First-principles data

Compound, Space group, System, Theory, Result
ClIrTe, "P3m1, no. 156", -, HSE06+D3(BJ), calculated E_gap 2.02 eV
Ga2STe2, Imm2, at 6 GPa, DFT (PBEsol), lowest q = 0 optical phonon frequency ν_opt (minus sign if imaginary) 57.11 cm^-1